{"formula": "SiO2(101) (α-cristobalite, 4.9 OCH3 nm⁻²)", "case": "Cl atom (bonded to Hf; one of 4 alike) of intact adsorbed HfCl4, coverage 0.61 per nm²", "xc": "PBEsol ΔSCF on r2SCAN+rVV10 geometries", "remark": "its lab check passed, but had no case like this", "Cl 2p3/2 binding energy (referenced to the vacuum level of the adsorbate-free surface, calibrated to one measured line) [eV]": 203.05}